Calculated properties

Within r²SCAN with HSE06 band edges, Ce on the Hf site in HfO2 in Pca21 (in the growth that favours it most, with chemical potentials relative to the elements of -5.24 eV for Ce and -5.42 eV for Hf) (remark: not checked against measurements) is found to have a formation energy E_f of the defect with charge 0 for a Fermi level at the top of the valence band of 0.77 eV, a formation energy E_f of the defect with charge -1 for a Fermi level at the top of the valence band of 4.46 eV, a formation energy E_f of the defect with charge -2 for a Fermi level at the top of the valence band of 10.16 eV and a formation energy for EF in the middle of the band gap of 0.77 eV.

Within r²SCAN with HSE06 band edges, Ca on Zr's site in ZrO2 in P42/nmc (in the growth that favours it most, with chemical potentials relative to the elements of -5.7 eV for Ca and -8.96 eV for Zr) (remark: not checked against measurements) is found to have a formation energy E_f of the defect with charge 0 for a Fermi level at the top of the valence band of 3.08 eV, a formation energy E_f of the defect with charge -2 for a Fermi level at the top of the valence band of 5.67 eV and a formation energy for EF in the middle of the band gap of -0.03 eV.

Within r²SCAN with HSE06 band edges, P on Li's site in ferroelectric LiTaO3 in R3c (in the growth that favours it most, with chemical potentials relative to the elements of -0.16 eV for P and -2.07 eV for Li) (remark: not checked against measurements) is found to have a formation energy E_f of the defect with charge +4 for a Fermi level at the top of the valence band of -11.81 eV, a formation energy E_f of the defect with charge +3 for a Fermi level at the top of the valence band of -7.54 eV, a formation energy E_f of the defect with charge +2 for a Fermi level at the top of the valence band of -4.89 eV and a formation energy for EF in the middle of the band gap of -0.94 eV.

Interstitial Co in 4H-SiC (in the growth that favours it most, with chemical potentials relative to the elements of -0.4 eV for Co) was studied in r²SCAN with HSE06 band edges (remark: a lower state may be missing; not checked against measurements), where its formation energy E_f of the defect with charge +2 for a Fermi level at the top of the valence band equals 3.11 eV, its formation energy E_f of the defect with charge +1 for a Fermi level at the top of the valence band equals 3.44 eV, its formation energy E_f of the defect with charge 0 for a Fermi level at the top of the valence band equals 5.12 eV, its formation energy E_f of the defect with charge -1 for a Fermi level at the top of the valence band equals 6.95 eV and its formation energy for EF in the middle of the band gap equals 5.01 eV.

Within r²SCAN with HSE06 band edges, interstitial Si in wurtzite AlN in P63mc (in the growth that favours it most, with chemical potentials relative to the elements of 0 eV for Si) (remark: a lower state may be missing; an unsure finite-size correction; not checked against measurements) is found to have a formation energy E_f of the defect with charge +3 for a Fermi level at the top of the valence band of 0.19 eV, a formation energy E_f of the defect with charge +2 for a Fermi level at the top of the valence band of 2.19 eV and a formation energy for EF in the middle of the band gap of 7.79 eV.

O on the P site in zinc-blende InP in F-43m (with the pure elements as reservoirs) was studied in HSE06 hybrid DFT (remark: not converged with the cell's size; not checked against measurements), where its formation energy E_f of the defect with charge 0 for a Fermi level at the top of the valence band equals -0.22 eV.

As on the S site in rhombohedral MoS2 (on the 3a site with 3 Mo neighbours at a mean 2.40 Å, in the growth that favours it most, with chemical potentials relative to the elements of -0.19 eV for As and -1.23 eV for S) was studied in r²SCAN+rVV10 with HSE06 band edges + a hydrogenic model with r²SCAN's band mass (remark: not checked against measurements), where its formation energy E_f of the defect with charge 0 for a Fermi level at the top of the valence band equals 0.96 eV.

P on O's site in ceria (CeO2) in Fm-3m (in the growth that favours it most, with chemical potentials relative to the elements of -1.75 eV for P and -3.28 eV for O) was studied in r²SCAN with HSE06 band edges (remark: a lower state may be missing; not checked against measurements), where its formation energy E_f of the defect with charge +1 for a Fermi level at the top of the valence band equals 2.66 eV.

Within r²SCAN with HSE06 band edges, Na on the Si site in alpha-quartz SiO2 (in the growth that favours it most, with chemical potentials relative to the elements of -2.66 eV for Na and -6.86 eV for Si) (remark: not converged with the cell's size; not checked against measurements) is found to have a formation energy E_f of the defect with charge +2 for a Fermi level at the top of the valence band of 3.91 eV, a formation energy E_f of the defect with charge +1 for a Fermi level at the top of the valence band of 4.40 eV, a formation energy E_f of the defect with charge 0 for a Fermi level at the top of the valence band of 7.05 eV and a formation energy E_f of the defect with charge -1 for a Fermi level at the top of the valence band of 10.09 eV.

Within r²SCAN with HSE06 band edges, Cr at a substitutional site in diamond-cubic Ge in Fd-3m (in the growth that favours it most, with chemical potentials relative to the elements of -0.02 eV for Cr and 0 eV for Ge) (remark: an unsure finite-size correction; a lower state may be missing; the defect may not keep this charge in a larger cell; not checked against measurements) is found to have a formation energy E_f of the defect with charge +1 for a Fermi level at the top of the valence band of 2.78 eV.

In on the Si site in β-Si3N4 (in the growth that favours it most, with chemical potentials relative to the elements of 0 eV for In and -1.6 eV for Si) was studied in r²SCAN with HSE06 band edges (remark: not converged with the cell's size; an unsure finite-size correction; not checked against measurements), where its formation energy E_f of the defect with charge -3 for a Fermi level at the top of the valence band equals 16.17 eV.

Within r²SCAN with HSE06 band edges, P on Al's site in GaAl7N8 in Cm (an ordered alloy, on the 4b site with 4 N neighbours at a mean 1.89 Å, in the growth that favours it most, with chemical potentials relative to the elements of -0.78 eV for P and -2.23 eV for Al) (remark: not checked against measurements) is found to have a formation energy E_f of the defect with charge +2 for a Fermi level at the top of the valence band of -3.45 eV, a formation energy E_f of the defect with charge 0 for a Fermi level at the top of the valence band of 4.57 eV, a formation energy E_f of the defect with charge -1 for a Fermi level at the top of the valence band of 9.38 eV, a formation energy E_f of the defect with charge -2 for a Fermi level at the top of the valence band of 14.09 eV and a formation energy for EF in the middle of the band gap of 1.78 eV.

Within r²SCAN with HSE06 band edges + a polaron self-interaction correction, Ga on the Zr site in ordered Hf0.5Zr0.5O2 in Cmmm (in the growth that favours it most, with chemical potentials relative to the elements of -3.57 eV for Ga and -9.04 eV for Zr) (remark: the host itself is unstable; the chemical potentials are unsure; not checked against measurements) is found to have a formation energy E_f of the defect with charge 0 for a Fermi level at the top of the valence band of 2.17 eV.

Within r²SCAN with HSE06 band edges + a polaron self-interaction correction, Sn on the Nb site in ζ-Nb2O5 (in the growth that favours it most, with chemical potentials relative to the elements of -3.41 eV for Sn and -7.36 eV for Nb) (remark: not checked against measurements) is found to have a formation energy E_f of the defect with charge 0 for a Fermi level at the top of the valence band of 2.15 eV.

N on the Se site in cadmoselite (CdSe) (in the growth that favours it most, with chemical potentials relative to the elements of -1.03 eV for N and -1.45 eV for Se) was studied in r²SCAN+rVV10 with HSE06 band edges (remark: not checked against measurements), where its formation energy E_f of the defect with charge +3 for a Fermi level at the top of the valence band equals 4.08 eV, its formation energy E_f of the defect with charge +2 for a Fermi level at the top of the valence band equals 3.84 eV, its formation energy E_f of the defect with charge +1 for a Fermi level at the top of the valence band equals 3.94 eV, its formation energy E_f of the defect with charge 0 for a Fermi level at the top of the valence band equals 3.68 eV, its formation energy E_f of the defect with charge -1 for a Fermi level at the top of the valence band equals 3.87 eV and its formation energy for EF in the middle of the band gap equals 3.08 eV.

Within r²SCAN with HSE06 band edges, C on the Si site in zinc-blende Ge0.5Si0.5 (in the growth that favours it most, with chemical potentials relative to the elements of -0.59 eV for C and 0 eV for Si) (remark: the defect may not keep this charge in a larger cell; not checked against measurements) is found to have a formation energy E_f of the defect with charge -1 for a Fermi level at the top of the valence band of 4.36 eV and a formation energy E_f of the defect with charge -2 for a Fermi level at the top of the valence band of 6.10 eV.

Cu at a substitutional site in cubic diamond (C) (in the growth that favours it most, with chemical potentials relative to the elements of 0 eV for Cu and 0.12 eV for C) was studied in r²SCAN with HSE06 band edges (remark: not converged with the cell's size; the defect may not keep this charge in a larger cell; an unsure finite-size correction; not checked against measurements), where its formation energy E_f of the defect with charge +3 for a Fermi level at the top of the valence band equals 8.89 eV.

Within HSE06 hybrid DFT, interstitial Ti in B-Ta2O5 in C2/c (with the pure elements as reservoirs) (remark: a lower state may be missing; a hybrid suits this metal reservoir poorly; not checked against measurements) is found to have a formation energy E_f of the defect with charge 0 for a Fermi level at the top of the valence band of 0.06 eV.

Cr on As's site in As2Se3 in C2/m (on the 4i site with 6 Se neighbours at a mean 2.68 Å, in the growth that favours it most, with chemical potentials relative to the elements of -1.87 eV for Cr and 0 eV for As) was studied in r²SCAN+rVV10 with HSE06 band edges (remark: not checked against measurements), where its formation energy E_f of the defect with charge 0 for a Fermi level at the top of the valence band equals -0.10 eV and its formation energy for EF in the middle of the band gap equals -0.10 eV.

Si on Ga's site in ZnInGaO4 in R3m (in the growth that favours it most, with chemical potentials relative to the elements of -3.15 eV for Si and -0.8 eV for Ga) was studied in r²SCAN with HSE06 band edges + a hydrogenic model with r²SCAN's band mass (remark: not checked against measurements), where its formation energy E_f of the defect with charge 0 for a Fermi level at the top of the valence band equals 1.05 eV.

Interstitial Zn in BN in F-43m (in the growth that favours it most, with chemical potentials relative to the elements of 0 eV for Zn) was studied in r²SCAN with HSE06 band edges (remark: a lower state may be missing; the guest may have taken a host atom's site; not checked against measurements), where its formation energy E_f of the defect with charge 0 for a Fermi level at the top of the valence band equals 15.10 eV.

Within r²SCAN+rVV10 with HSE06 band edges, As on the Sb site in GaSb-I (in the growth that favours it most, with chemical potentials relative to the elements of -0.46 eV for As and 0 eV for Sb) (remark: an unsure finite-size correction; the defect may not keep this charge in a larger cell; not checked against measurements) is found to have a formation energy E_f of the defect with charge -1 for a Fermi level at the top of the valence band of 1.71 eV.

Interstitial H in sinoite (Si2ON2) (in the growth that favours it most, with chemical potentials relative to the elements of -0.71 eV for H) was studied in r²SCAN with HSE06 band edges (remark: a lower state may be missing; not checked against measurements), where its formation energy E_f of the defect with charge +1 for a Fermi level at the top of the valence band equals -1.17 eV, its formation energy E_f of the defect with charge 0 for a Fermi level at the top of the valence band equals 3.10 eV, its formation energy E_f of the defect with charge -1 for a Fermi level at the top of the valence band equals 6.45 eV and its formation energy for EF in the middle of the band gap equals 2.14 eV.

Within HSE06 hybrid DFT, interstitial Mo in Ta3N5 in Cmcm (with the pure elements as reservoirs) (remark: a lower state may be missing; an unsure finite-size correction; a hybrid suits this metal reservoir poorly; not checked against measurements) is found to have a formation energy E_f of the defect with charge +6 for a Fermi level at the top of the valence band of -6.49 eV.

Cl on the P site in zinc-blende BP in F-43m (in the growth that favours it most, with chemical potentials relative to the elements of -1.41 eV for Cl and -0.7 eV for P) was studied in r²SCAN with HSE06 band edges (remark: not checked against measurements), where its formation energy E_f of the defect with charge +2 for a Fermi level at the top of the valence band equals 3.53 eV, its formation energy E_f of the defect with charge +1 for a Fermi level at the top of the valence band equals 4.22 eV, its formation energy E_f of the defect with charge 0 for a Fermi level at the top of the valence band equals 5.69 eV and its formation energy for EF in the middle of the band gap equals 5.20 eV.

Within r²SCAN with HSE06 band edges + a hydrogenic model with r²SCAN's band mass, Ce on the In site in wurtzite InN (with chemical potentials relative to the elements of -3.43 eV for Ce and 0 eV for In) (remark: an unsure finite-size correction; not checked against measurements) is found to have a formation energy E_f of the defect with charge 0 for a Fermi level at the top of the valence band of -0.14 eV.

In on the Ge site in α-GeSe (in the growth that favours it most, with chemical potentials relative to the elements of -1.24 eV for In and 0 eV for Ge) was studied in r²SCAN+rVV10 with HSE06 band edges (remark: not checked against measurements), where its formation energy E_f of the defect with charge 0 for a Fermi level at the top of the valence band equals 1.20 eV, its formation energy E_f of the defect with charge -1 for a Fermi level at the top of the valence band equals 1.53 eV and its formation energy for EF in the middle of the band gap equals 0.85 eV.

H on Se's site in zinc-blende ZnSe in F-43m (in the growth that favours it most, with chemical potentials relative to the elements of -0.71 eV for H and -1.7 eV for Se) was studied in r²SCAN with HSE06 band edges (remark: not checked against measurements), where its formation energy E_f of the defect with charge +1 for a Fermi level at the top of the valence band equals 0.84 eV, its formation energy E_f of the defect with charge -1 for a Fermi level at the top of the valence band equals 4.72 eV, its formation energy E_f of the defect with charge -2 for a Fermi level at the top of the valence band equals 7.79 eV and its formation energy for EF in the middle of the band gap equals 2.05 eV.

Within r²SCAN with HSE06 band edges, Zn on the Mg site in MgO in Fm-3m (in the growth that favours it most, with chemical potentials relative to the elements of 0 eV for Zn and -2.66 eV for Mg) (remark: the defect may not keep this charge in a larger cell; not checked against measurements) is found to have a formation energy E_f of the defect with charge -1 for a Fermi level at the top of the valence band of 7.28 eV.

Interstitial H in rutile GeO2 in P42/mnm (in the growth that favours it most, with chemical potentials relative to the elements of -0.71 eV for H) was studied in r²SCAN with HSE06 band edges (remark: not checked against measurements), where its formation energy E_f of the defect with charge +1 for a Fermi level at the top of the valence band equals -1.48 eV and its formation energy for EF in the middle of the band gap equals 0.40 eV.

Cl on O's site in WO3 in P21/c (on the 4e site with 2 W neighbours at a mean 1.97 Å, in the growth that favours it most, with chemical potentials relative to the elements of -1.2 eV for Cl and -2.3 eV for O) was studied in r²SCAN with HSE06 band edges (remark: not converged with the cell's size; not checked against measurements), where its formation energy E_f of the defect with charge +1 for a Fermi level at the top of the valence band equals -1.63 eV and its formation energy for EF in the middle of the band gap equals -0.08 eV.

Cd on Si's site in diamond cubic Si in Fd-3m (in the growth that favours it most, with chemical potentials relative to the elements of 0 eV for Cd and 0 eV for Si) was studied in r²SCAN with HSE06 band edges (remark: not checked against measurements), where its formation energy E_f of the defect with charge -1 for a Fermi level at the top of the valence band equals 3.23 eV and its formation energy E_f of the defect with charge -2 for a Fermi level at the top of the valence band equals 4.30 eV.